Simulation summary

1. CdFeCl4 (space group No. 12): rev-vdW-DF2 atomic volume 22.8 Å³ per atom